compound, system, functional, remark, ΔE of the deepest bound state found vs. the separated reactants [eV], ΔE (most strongly bound state found → separated products) [eV]
fivefold site of ScF3(100), "ligand transfer F* + SiCl2(CH3)2 → Cl* + SiFCl(CH3)2, which hands Cl to a top Sc atom (originally bonded to 5 F), surface area of 1.62 nm² per cell", RPBE//r²SCAN+rVV10, not checked against measurements, -0.46, 0.37